Computed values

DFT-r2SCAN predicts that NaLaSb2 in P4/nmm (element: Sb) has a mean screening shift of the Sb 3d5/2 core level of 0.19 eV.